Relaxed structures from a DFT study of Sn on Ga's site at the Ga core of the 90° Shockley partial in GaAs (F-43m)

They can include metastable forms and reference structures, such as a clean host or a free molecule. Learned potentials proposed many of the starting structures, and made any amorphous part.

The defect in the dipole's cell (As288Ga287Sn, net moment 1 μB), relaxed in r2SCAN:
576
Lattice="19.6274 -19.6999 0.0151 21.968 19.6999 -0.0305 0 0 16.0337" pbc="T T T"
As 20.427 -16.825 0.016
Ga 22.714 -15.993 0.015
As 15.677 -13.534 0.014
As 22.618 -13.537 0.011
Ga 17.996 -12.712 0.015
As 10.979 -10.257 0.023
As 17.966 -10.251 0.011
As 24.874 -10.234 0.001
Ga 20.285 -9.435 0.008
As 20.322 -6.976 0.008
As 27.197 -6.989 -0.001
Ga 22.64 -6.152 0.004
Ga 29.501 -6.199 0.014
Ga 8.588 -6.136 0.017
Ga 15.702 -6.149 0.003
As 8.487 -3.677 0.017
As 15.835 -3.69 -0.003
As 22.762 -3.693 0.002
As 29.553 -3.749 0.005
Ga 3.807 -2.866 0.017
Ga 18.198 -2.87 0.002
Ga 25.083 -2.862 -0.005
As 18.542 -0.425 0.001
Ga 1.109 0.417 0.03
As 35.441 2.821 0.007
As 21.148 2.872 -0.003
Ga 23.483 3.707 -0.004
Ga 37.749 3.705 -0.007
Ga 16.668 3.766 -0.001
As 30.601 6.1 0.026
As 16.717 6.196 0.003
As 23.586 6.162 -0.001
Ga 19.014 6.998 -0.003
Ga 25.917 6.973 0.003
Ga 32.938 6.951 0.001
As 12.132 9.417 -0.015
As 19.025 9.442 0.001
As 25.947 9.434 -0.001
Ga 14.431 10.21 0.019
Ga 21.324 10.267 -0.006
Ga 28.272 10.253 0.009
As 21.281 12.72 -0.009
As 28.24 12.718 -0.006
Ga 16.685 13.472 -0.012
Ga 23.583 13.543 -0.011
As 23.473 15.997 -0.019
Ga 18.845 16.801 -0.019
As 3.451 -0.415 0.084
Ga 7.857 0.411 0.053
Ga 30.59 3.611 0.073
As 14.403 12.644 0.056
Ga 31.86 -3.008 0.182
Ga 14.086 0.646 0.218
As 32.405 -0.628 0.657
Sn 11.664 0.596 1.302
As 34.712 -0.6 1.775
Ga 12.174 -6.068 1.946
As 12.238 -3.577 1.857
As 28.777 -0.469 1.948
Ga 24.322 0.424 1.944
As 10.947 3.05 1.911
Ga 8.694 7.02 1.947
As 16.977 -16.819 2.018
Ga 19.278 -15.986 2.021
As 19.166 -13.533 2.016
As 26.039 -13.499 1.992
Ga 14.468 -12.75 2.02
Ga 21.47 -12.714 2.013
As 14.465 -10.265 2.012
As 21.437 -10.259 2.009
As 28.304 -10.252 1.989
Ga 30.614 -9.5 2
Ga 9.816 -9.398 2.031
Ga 16.798 -9.437 2.017
Ga 23.737 -9.43 2.009
As 30.605 -7.076 2.004
As 16.839 -6.968 2.022
As 23.767 -6.979 2.006
As 9.824 -6.904 2.018
Ga 19.177 -6.155 2.014
Ga 26.072 -6.17 2.001
As 5.022 -3.672 2.029
As 19.306 -3.694 2.019
As 26.166 -3.716 1.998
Ga 35.108 -3.013 2.004
Ga 21.645 -2.858 2.004
Ga 28.472 -2.924 2.008
Ga 14.688 -2.827 1.981
As 21.967 -0.41 1.992
Ga 17.529 0.418 2.037
Ga 39.273 0.427 1.982
As 4.233 2.874 2.004
As 17.725 2.874 2.007
As 24.641 2.872 1.991
Ga 34.154 3.564 2.012
Ga 20.033 3.704 2.005
Ga 27.017 3.666 2
Ga 6.48 3.764 1.968
Ga 13.237 3.848 1.982
As 27.09 6.138 2.002
As 34.101 6.069 1.997
As 20.133 6.158 2.003
As 13.275 6.259 2.002
Ga 29.439 6.939 2.037
Ga 15.585 6.997 2.01
Ga 22.443 6.989 2.004
As 15.583 9.428 2.022
As 22.474 9.446 2.001
As 29.462 9.428 2.013
Ga 17.874 10.248 2.006
Ga 24.789 10.27 2.002
As 17.831 12.692 2.004
As 24.76 12.731 1.997
Ga 20.116 13.526 1.996
Ga 27.077 13.565 2.002
As 20.004 15.977 1.984
Ga 22.282 16.816 1.983
As 21.961 19.272 1.99
Ga 32.892 -6.295 2.1
Ga 7.339 -2.798 2.065
As 15.235 -0.412 2.077
Ga 4.642 0.426 2.071
As 31.71 2.764 2.121
As 32.859 -3.87 2.202
As 7.031 -0.341 2.207
Ga 31.046 0.376 2.409
As 11.795 -0.418 3.76
Ga 11.166 -2.817 3.927
As 38.099 -0.431 3.936
Ga 27.656 0.395 3.921
Ga 35.718 0.406 3.883
As 9.842 6.255 3.948
As 20.435 -16.824 4.023
Ga 22.723 -15.992 4.026
As 15.675 -13.544 4.019
As 22.614 -13.542 4.018
Ga 17.995 -12.719 4.018
Ga 24.902 -12.716 4.013
As 10.98 -10.266 4.028
As 17.969 -10.26 4.016
As 24.863 -10.272 4.01
Ga 27.157 -9.471 3.999
Ga 13.302 -9.395 4.008
Ga 20.287 -9.441 4.014
As 20.326 -6.983 4.012
As 27.158 -7.04 4.005
As 13.322 -6.903 3.987
Ga 29.466 -6.322 4.007
Ga 22.64 -6.152 4.008
Ga 15.679 -6.116 4.022
Ga 8.667 -6.017 4.031
As 29.464 -3.909 3.997
As 36.234 -3.764 4.027
As 22.761 -3.698 4.004
As 15.78 -3.646 4.034
As 8.684 -3.506 4.036
Ga 3.78 -2.878 4.022
Ga 18.166 -2.851 4.02
Ga 25.077 -2.873 4
As 3.443 -0.423 4.022
As 25.35 -0.422 3.98
Ga 1.123 0.421 4.001
Ga 20.877 0.423 4.028
As 28.153 2.824 4.026
As 14.29 2.881 3.966
As 21.16 2.874 4.006
As 35.417 2.852 4.002
As 7.558 2.999 3.999
Ga 16.594 3.693 4.005
Ga 23.495 3.704 3.998
Ga 37.748 3.696 3.985
Ga 9.822 3.834 3.986
As 16.685 6.145 4.012
As 23.599 6.165 4.002
Ga 32.94 6.938 4.009
Ga 12.138 7.028 4.009
Ga 18.988 6.967 4.007
Ga 25.931 6.986 4.003
As 19.012 9.417 4.006
As 12.128 9.451 4.008
As 25.97 9.457 4.002
Ga 14.44 10.203 4.034
Ga 21.311 10.252 4.005
Ga 28.301 10.295 4.01
As 21.271 12.707 4
As 28.302 12.781 4.001
Ga 16.686 13.489 4.015
Ga 23.571 13.532 3.998
As 23.454 15.985 3.989
Ga 18.851 16.818 3.983
As 18.529 -0.408 4.083
Ga 14.101 0.413 4.069
Ga 30.577 3.603 4.12
As 30.597 6.093 4.067
As 14.42 12.628 4.068
Ga 31.683 -3.036 4.202
Ga 8.066 0.613 4.291
As 31.177 -0.642 4.702
Ga 10.286 0.615 5.363
As 28.864 -0.611 5.785
As 34.79 -0.473 5.934
Ga 39.261 0.417 5.945
As 10.944 2.93 5.924
As 16.957 -16.827 6.023
Ga 19.265 -15.998 6.026
As 19.157 -13.541 6.025
As 26.04 -13.5 6.029
Ga 14.505 -12.707 6.022
Ga 21.463 -12.722 6.024
As 21.428 -10.266 6.02
As 28.305 -10.25 6.005
As 14.483 -10.237 6.009
Ga 30.608 -9.475 6.029
Ga 9.816 -9.401 6.032
Ga 16.813 -9.426 6.017
Ga 23.729 -9.44 6.012
As 16.852 -6.965 6.012
As 23.754 -6.992 6.014
As 30.602 -7.049 6.034
As 9.825 -6.907 6.032
Ga 19.186 -6.154 6.015
Ga 26.059 -6.198 6.011
Ga 12.173 -6.068 6.016
As 26.13 -3.754 6.012
As 4.996 -3.701 6.018
As 19.317 -3.698 6.012
As 12.229 -3.578 6.019
Ga 28.428 -3.01 5.981
Ga 21.654 -2.863 6.011
Ga 35.076 -2.933 6.013
Ga 7.298 -2.812 6.024
As 21.988 -0.417 6.02
Ga 24.308 0.436 6.003
As 4.224 2.878 6.02
As 17.701 2.868 6.014
As 24.625 2.882 6.011
Ga 13.234 3.728 5.982
Ga 20.021 3.692 6.006
Ga 26.986 3.695 6.004
Ga 34.231 3.683 6.038
Ga 6.483 3.761 6.03
As 20.126 6.15 6.01
As 34.152 6.148 6.013
As 13.259 6.172 5.994
As 27.08 6.158 6.014
Ga 8.7 7.016 5.973
Ga 15.559 6.967 6.018
Ga 22.44 6.977 6.006
Ga 29.424 6.967 6.045
As 15.576 9.405 6.034
As 22.47 9.435 6.007
As 29.456 9.446 6.022
Ga 17.87 10.227 6.011
Ga 24.786 10.256 6.006
As 17.837 12.671 6.008
As 24.75 12.715 6
Ga 20.116 13.53 6.003
Ga 27.064 13.544 5.999
As 20.006 15.986 5.992
Ga 22.287 16.825 5.994
As 21.985 19.285 5.977
Ga 32.898 -6.282 6.081
As 32.864 -3.854 6.146
Ga 14.642 -2.787 6.059
As 6.749 -0.4 6.094
Ga 4.466 0.415 6.059
Ga 17.341 0.424 6.08
As 31.905 2.818 6.135
As 14.95 -0.335 6.212
Ga 32.536 0.424 6.416
As 10.186 -0.392 7.653
Ga 10.807 -2.781 7.919
Ga 27.882 0.409 7.896
Ga 35.92 0.378 7.909
Ga 9.865 3.78 7.941
As 20.426 -16.825 8.033
Ga 22.713 -15.994 8.033
As 15.677 -13.535 8.03
As 22.619 -13.537 8.028
Ga 17.996 -12.712 8.031
Ga 24.898 -12.675 8.02
As 10.979 -10.256 8.04
As 17.966 -10.251 8.027
As 24.874 -10.234 8.018
Ga 13.312 -9.424 8.018
Ga 20.285 -9.435 8.025
Ga 27.177 -9.432 8.008
As 20.322 -6.976 8.024
As 27.197 -6.988 8.017
As 13.355 -6.949 7.996
Ga 22.639 -6.152 8.02
Ga 29.501 -6.198 8.032
Ga 8.591 -6.121 8.037
Ga 15.702 -6.143 8.02
As 36.224 -3.789 8.002
As 8.498 -3.663 8.038
As 15.831 -3.686 8.015
As 22.762 -3.693 8.019
As 29.553 -3.748 8.022
Ga 3.806 -2.867 8.035
Ga 18.193 -2.869 8.02
Ga 25.083 -2.862 8.011
As 18.541 -0.425 8.023
As 25.49 -0.421 7.951
As 38.225 -0.436 7.976
Ga 1.109 0.416 8.046
Ga 20.862 0.424 8.005
As 35.441 2.821 8.023
As 7.625 2.882 8.004
As 21.147 2.872 8.014
As 28.185 2.852 7.986
As 14.364 3.005 8.011
Ga 23.481 3.707 8.013
Ga 37.749 3.705 8.009
Ga 16.647 3.758 8.018
As 30.601 6.1 8.043
As 9.839 6.211 7.965
As 16.714 6.19 8.022
As 23.586 6.162 8.016
Ga 12.136 6.989 7.995
Ga 19.009 6.996 8.015
Ga 25.917 6.974 8.02
Ga 32.938 6.952 8.018
As 12.132 9.417 8.002
As 19.024 9.44 8.018
As 25.948 9.436 8.016
Ga 14.43 10.21 8.037
Ga 21.322 10.266 8.011
Ga 28.273 10.257 8.027
As 21.28 12.719 8.008
As 28.244 12.723 8.012
Ga 16.685 13.472 8.005
Ga 23.582 13.542 8.006
As 23.472 15.997 7.998
Ga 18.845 16.801 7.997
As 3.45 -0.416 8.098
Ga 7.896 0.402 8.079
Ga 30.591 3.611 8.09
As 14.403 12.645 8.073
Ga 31.86 -3.007 8.199
Ga 13.889 0.625 8.287
As 32.406 -0.628 8.674
Ga 11.644 0.612 9.315
As 34.712 -0.6 9.792
As 12.239 -3.571 9.87
As 10.97 2.931 9.918
As 16.976 -16.819 10.034
Ga 19.277 -15.986 10.037
As 19.166 -13.533 10.033
As 26.042 -13.502 10.008
Ga 14.468 -12.75 10.036
Ga 21.469 -12.713 10.029
As 14.465 -10.267 10.029
As 21.436 -10.259 10.026
As 28.304 -10.254 10.007
Ga 30.613 -9.5 10.017
Ga 9.816 -9.394 10.048
Ga 16.798 -9.437 10.033
Ga 23.737 -9.43 10.025
As 30.604 -7.076 10.021
As 16.839 -6.967 10.037
As 23.767 -6.979 10.023
As 9.827 -6.899 10.035
Ga 19.176 -6.155 10.03
Ga 26.072 -6.168 10.018
Ga 12.175 -6.056 9.962
As 5.021 -3.672 10.046
As 19.306 -3.694 10.035
As 26.167 -3.715 10.015
Ga 35.109 -3.013 10.021
Ga 21.644 -2.858 10.021
Ga 28.472 -2.923 10.025
Ga 14.681 -2.81 9.996
As 28.779 -0.469 9.966
As 21.97 -0.411 10.007
Ga 17.504 0.416 10.047
Ga 24.324 0.424 9.96
Ga 39.272 0.426 9.998
As 4.232 2.874 10.021
As 17.721 2.871 10.021
As 24.641 2.872 10.007
Ga 34.154 3.564 10.029
Ga 20.027 3.702 10.021
Ga 27.017 3.667 10.017
Ga 6.482 3.76 9.979
Ga 13.21 3.828 9.984
As 27.09 6.138 10.019
As 34.101 6.069 10.014
As 13.271 6.244 10.018
As 20.131 6.156 10.019
Ga 8.698 7.017 9.964
Ga 15.577 6.991 10.025
Ga 22.441 6.988 10.02
As 15.581 9.423 10.038
As 22.473 9.445 10.018
As 29.463 9.43 10.03
Ga 17.871 10.246 10.023
Ga 24.788 10.27 10.019
As 17.829 12.691 10.02
As 24.76 12.731 10.013
Ga 20.114 13.525 10.012
Ga 27.076 13.566 10.019
As 20.002 15.976 10.001
Ga 22.28 16.815 9.999
As 21.959 19.272 10.005
Ga 32.892 -6.295 10.117
Ga 7.338 -2.795 10.083
As 15.214 -0.399 10.07
Ga 4.638 0.426 10.085
As 31.71 2.764 10.138
Ga 29.439 6.94 10.054
As 32.86 -3.87 10.219
As 7.019 -0.342 10.217
Ga 31.048 0.376 10.426
As 11.761 -0.366 11.64
Ga 11.182 -2.755 11.927
Ga 27.657 0.395 11.939
Ga 35.718 0.406 11.9
Ga 9.852 3.808 11.942
As 20.433 -16.824 12.039
Ga 22.72 -15.992 12.04
As 15.675 -13.545 12.036
As 22.613 -13.542 12.034
Ga 17.995 -12.719 12.035
Ga 24.902 -12.717 12.025
As 10.98 -10.266 12.044
As 17.969 -10.26 12.033
As 24.862 -10.272 12.026
Ga 27.156 -9.469 12.013
Ga 13.302 -9.395 12.023
Ga 20.287 -9.441 12.03
As 20.326 -6.983 12.029
As 27.157 -7.039 12.021
As 13.323 -6.905 11.999
Ga 29.466 -6.321 12.024
Ga 22.639 -6.152 12.025
Ga 15.679 -6.116 12.038
Ga 8.67 -6.007 12.045
As 29.464 -3.909 12.014
As 36.234 -3.765 12.044
As 22.761 -3.698 12.021
As 15.778 -3.647 12.044
As 8.696 -3.496 12.049
Ga 3.778 -2.879 12.036
Ga 18.163 -2.852 12.036
Ga 25.077 -2.873 12.017
As 3.436 -0.424 12.035
As 25.351 -0.421 11.997
As 38.099 -0.431 11.953
Ga 1.119 0.42 12.017
Ga 14.053 0.408 12.046
Ga 20.878 0.423 12.04
As 28.153 2.824 12.043
As 14.29 2.876 11.97
As 21.16 2.874 12.02
As 35.416 2.852 12.019
As 7.568 3.007 12.008
Ga 16.588 3.691 12.016
Ga 23.495 3.704 12.014
Ga 37.747 3.696 12.002
As 16.685 6.142 12.026
As 9.845 6.237 11.96
As 23.6 6.165 12.018
Ga 32.94 6.938 12.025
Ga 12.135 7.026 12.017
Ga 18.986 6.966 12.022
Ga 25.931 6.987 12.019
As 12.128 9.449 12.024
As 19.012 9.417 12.022
As 25.971 9.457 12.018
Ga 14.439 10.201 12.049
Ga 21.31 10.252 12.022
Ga 28.302 10.298 12.026
As 21.27 12.706 12.017
As 28.305 12.783 12.016
Ga 16.686 13.489 12.032
Ga 23.57 13.531 12.014
As 23.452 15.985 12.006
Ga 18.851 16.818 12
As 18.531 -0.409 12.085
Ga 30.577 3.603 12.136
As 30.597 6.093 12.083
As 14.42 12.627 12.084
Ga 31.684 -3.036 12.219
Ga 8.042 0.616 12.293
As 31.179 -0.642 12.719
Ga 10.293 0.618 13.288
As 28.865 -0.61 13.804
As 10.943 2.92 13.924
As 16.956 -16.827 14.041
Ga 19.265 -15.998 14.043
As 19.157 -13.541 14.042
As 26.039 -13.498 14.044
Ga 14.504 -12.707 14.039
Ga 21.463 -12.722 14.04
As 21.428 -10.266 14.037
As 28.305 -10.251 14.017
As 14.482 -10.237 14.025
Ga 30.608 -9.475 14.043
Ga 9.817 -9.402 14.047
Ga 16.813 -9.427 14.035
Ga 23.729 -9.441 14.028
As 16.853 -6.966 14.028
As 23.754 -6.992 14.031
As 9.825 -6.908 14.045
Ga 19.187 -6.154 14.032
Ga 26.059 -6.197 14.027
Ga 12.173 -6.069 14.023
As 26.13 -3.753 14.029
As 4.994 -3.702 14.033
As 19.317 -3.698 14.026
As 12.229 -3.578 14.015
Ga 28.428 -3.009 13.998
Ga 21.655 -2.863 14.027
Ga 35.076 -2.934 14.03
Ga 7.297 -2.817 14.027
As 34.791 -0.473 13.951
As 21.987 -0.417 14.035
Ga 24.307 0.436 14.02
Ga 39.26 0.417 13.963
As 4.223 2.879 14.033
As 17.704 2.869 14.026
As 24.625 2.882 14.027
Ga 13.23 3.727 13.971
Ga 20.025 3.693 14.022
Ga 26.986 3.695 14.021
Ga 6.482 3.764 14.032
As 34.152 6.148 14.029
As 13.258 6.171 14.006
As 20.127 6.151 14.025
As 27.08 6.158 14.03
Ga 8.7 7.015 13.974
Ga 15.56 6.966 14.03
Ga 22.441 6.978 14.022
As 15.575 9.404 14.05
As 22.471 9.435 14.023
As 29.456 9.446 14.038
Ga 17.87 10.226 14.026
Ga 24.786 10.256 14.022
As 17.837 12.67 14.024
As 24.75 12.715 14.016
Ga 20.115 13.53 14.019
Ga 27.064 13.542 14.013
As 20.006 15.986 14.009
Ga 22.287 16.825 14.01
As 21.985 19.285 13.995
As 30.602 -7.05 14.05
Ga 32.898 -6.282 14.097
Ga 14.642 -2.807 14.074
As 6.734 -0.403 14.099
Ga 4.454 0.416 14.071
Ga 17.359 0.424 14.079
Ga 34.231 3.683 14.055
Ga 29.424 6.967 14.061
As 32.864 -3.854 14.163
As 14.968 -0.354 14.171
As 31.905 2.818 14.152
Ga 32.537 0.424 14.433
As 10.113 -0.464 15.563
Ga 10.808 -2.842 15.926
Ga 27.879 0.409 15.912
Ga 35.921 0.379 15.926
Ga 9.844 3.798 15.91
Ga 24.898 -12.674 16.035
Ga 13.312 -9.424 16.034
Ga 27.177 -9.433 16.022
As 13.353 -6.948 16.009
As 36.224 -3.789 16.019
As 25.488 -0.421 15.969
As 38.225 -0.437 15.994
Ga 20.864 0.424 16.021
As 7.615 2.888 16.018
As 28.184 2.852 16.003
As 14.37 3.04 16.02
As 9.835 6.223 15.975
Ga 12.137 6.99 16.005
